Computed values

[HSE06] Ni7Si (P-6m2): mean density of states in a window of roughly ±0.2 eV centred on E_F = 0.255 states/eV per atom, spin polarisation in the vicinity of the Fermi level = -7.91 %, maximum atom-resolved spin moment = 1.029 μB
[PBEsol] Ba2RuFeS6 (Fm-3m): ρ_calc = 5.077 g/cm^3, average nearest-neighbor distance = 2.520 Å, unit-cell edge length a = 9.346 Å, mean distance between the sulfur site and the 2 closest atoms = 2.336 Å